{"compound": "Mg₄Ca₃(0001) slab", "space_group": "P6₃/m, #176", "system": "8.2 Å thick film", "method": "r²SCAN", "mean NN distance [Å]": 3.332, "geometric slab thickness excluding atomic radii [Å]": 5.699, "shortest interatomic contact [Å]": 3.193}
{"compound": "ZrHfCSi(110) slab", "space_group": "P4/mmm, #123", "system": "10.0 Å thick film", "method": "r²SCAN", "mean NN distance [Å]": 2.390, "geometric slab thickness excluding atomic radii [Å]": 8.532, "shortest interatomic contact [Å]": 2.207}
{"compound": "In2SeS", "space_group": "Pmn21", "system": "(110) surface, 11.4 Å film", "method": "HSE06", "mean NN distance [Å]": 2.536, "geometric slab thickness excluding atomic radii [Å]": 11.03, "shortest interatomic contact [Å]": 2.458}
{"compound": "Al₃AgSc₃Ge₂(10-10) slab", "space_group": "P-62m, #189", "system": "5.8 Å thick film", "method": "r²SCAN", "mean NN distance [Å]": 2.674, "geometric slab thickness excluding atomic radii [Å]": 4.623, "shortest interatomic contact [Å]": 2.610}
{"compound": "Au3Sn2Sb2", "space_group": "C2/m", "system": "(110) surface, 4.0 Å film", "method": "PBEsol", "mean NN distance [Å]": 2.658, "geometric slab thickness excluding atomic radii [Å]": 2.791, "shortest interatomic contact [Å]": 2.616}
{"compound": "Ni₈PtCo₄(100) slab", "space_group": "C2/m, #12", "system": "3.9 Å thick film", "method": "r²SCAN", "mean NN distance [Å]": 2.371, "geometric slab thickness excluding atomic radii [Å]": 3.376, "shortest interatomic contact [Å]": 2.267}
{"compound": "Cu₅NiRu₂(11-20) slab", "space_group": "P3m1, #156", "system": "3.9 Å thick film", "method": "PBEsol", "mean NN distance [Å]": 2.394, "geometric slab thickness excluding atomic radii [Å]": 2.415, "shortest interatomic contact [Å]": 2.255}
{"compound": "BaSr3Pd", "space_group": "I4mm", "system": "(100) surface, 12.1 Å film", "method": "r²SCAN", "mean NN distance [Å]": 3.009, "geometric slab thickness excluding atomic radii [Å]": 9.657, "shortest interatomic contact [Å]": 2.969}
{"compound": "MgCdTe2", "space_group": "Pmn21", "system": "(100) surface, 11.4 Å film", "method": "HSE06", "mean NN distance [Å]": 2.769, "geometric slab thickness excluding atomic radii [Å]": 9.617, "shortest interatomic contact [Å]": 2.717}
{"compound": "Al₅Pd₂Zr", "system": "(100) surface slab, thickness t ≈ 10 Å (ordered-cell indices), Ga substitution at the outermost Al sites", "method": "PBEsol", "mean NN distance [Å]": 2.586, "separation of the outermost nuclei along the surface normal [Å]": 8.409, "nearest-neighbour separation between a substitutional atom and the host film [Å]": 2.567}
{"compound": "Al₃Ag₄(001) slab", "space_group": "C2/m, #12", "system": "13.0 Å thick film", "method": "PBEsol", "mean NN distance [Å]": 2.685, "geometric slab thickness excluding atomic radii [Å]": 11.63, "shortest interatomic contact [Å]": 2.621}
{"compound": "Mo₃Ti(110) slab", "space_group": "Fm-3m, #225", "system": "11.0 Å thick film", "method": "r²SCAN", "mean NN distance [Å]": 2.668, "geometric slab thickness excluding atomic radii [Å]": 8.924, "shortest interatomic contact [Å]": 2.586}
{"compound": "IrCaP(110) slab", "space_group": "I4₁md, #109", "system": "11.7 Å thick film", "method": "r²SCAN", "mean NN distance [Å]": 2.485, "geometric slab thickness excluding atomic radii [Å]": 10.31, "shortest interatomic contact [Å]": 2.198}
{"compound": "AlTi₂HfN(110) slab", "space_group": "Cmcm, #63", "system": "11.9 Å thick film", "method": "r²SCAN", "mean NN distance [Å]": 2.210, "geometric slab thickness excluding atomic radii [Å]": 10.70, "shortest interatomic contact [Å]": 1.921}
{"compound": "PtPdCu2", "system": "(110) film, about 8 Å thick, with Mg for the outermost Cu", "method": "PBEsol", "mean NN distance [Å]": 2.575, "separation of the outermost nuclei along the surface normal [Å]": 7.109, "nearest-neighbour separation between a substitutional atom and the host film [Å]": 2.622}
{"compound": "Sn₂IrRhBa(100) slab", "space_group": "I-4m2, #119", "system": "6.7 Å thick film", "method": "r²SCAN", "mean NN distance [Å]": 2.734, "geometric slab thickness excluding atomic radii [Å]": 4.942, "shortest interatomic contact [Å]": 2.523}
{"compound": "Ir₃Ti(10-11) slab", "space_group": "P6₃/mmc, #194", "system": "9.6 Å thick film", "method": "r²SCAN", "mean NN distance [Å]": 2.628, "geometric slab thickness excluding atomic radii [Å]": 8.911, "shortest interatomic contact [Å]": 2.594}
{"compound": "Rh₅RuY₆(010) slab", "space_group": "Cmmm, #65", "system": "14.3 Å thick film", "method": "r²SCAN", "mean NN distance [Å]": 2.885, "geometric slab thickness excluding atomic radii [Å]": 12.13, "shortest interatomic contact [Å]": 2.772}
{"compound": "Au₆Pd₂Ta(100) slab", "space_group": "C2/m, #12", "system": "11.7 Å thick film", "method": "r²SCAN", "mean NN distance [Å]": 2.775, "geometric slab thickness excluding atomic radii [Å]": 10.70, "shortest interatomic contact [Å]": 2.710}
{"compound": "Zn₅Ni₂La", "system": "(010) surface slab, thickness t ≈ 7 Å (ordered-cell indices), Mg substitution at the outermost Zn sites", "method": "PBEsol", "mean NN distance [Å]": 2.525, "separation of the outermost nuclei along the surface normal [Å]": 6.661, "nearest-neighbour separation between a substitutional atom and the host film [Å]": 2.596}
{"compound": "SrCa5Zn4", "space_group": "P4/mmm", "system": "(110) surface, 5.2 Å film", "method": "r²SCAN", "mean NN distance [Å]": 3.082, "geometric slab thickness excluding atomic radii [Å]": 3.133, "shortest interatomic contact [Å]": 2.968}
{"compound": "CoCrTi₂(110) slab", "space_group": "P4/mmm, #123", "system": "4.2 Å thick film", "method": "r²SCAN", "mean NN distance [Å]": 2.367, "geometric slab thickness excluding atomic radii [Å]": 2.342, "shortest interatomic contact [Å]": 2.365}
{"compound": "NiRh₂Ta(100) slab", "space_group": "I4/mmm, #139", "system": "3.9 Å thick film", "method": "r²SCAN", "mean NN distance [Å]": 2.523, "geometric slab thickness excluding atomic radii [Å]": 2.120, "shortest interatomic contact [Å]": 2.477}
{"compound": "CuAsSe2", "space_group": "Pna21", "system": "(100) surface, 11.4 Å film", "method": "r²SCAN", "remark": "doubtful: the cell's symmetry or starting geometry may have kept it from a lower structure", "mean NN distance [Å]": 2.383, "geometric slab thickness excluding atomic radii [Å]": 9.677, "shortest interatomic contact [Å]": 2.350}